PbMgSe2 [Pmmn] was studied in r²SCAN+rVV10, where its electron effective mass equals 0.29 m₀.
In3Al3P4As2 [P3m1] (+3% biaxial strain in the (0001) plane, other dimensions held) was studied in AM05, where its electron effective mass equals 0.07 m₀.
Within PBEsol, SrSO3 [P21/m] is found to have an electron effective mass of 0.99 m₀.
LiCd2GaS4 [I-4] (under biaxial strain of +1.5% in the (001) plane) was studied in PBEsol+D3(BJ), where its electron effective mass equals 0.21 m₀.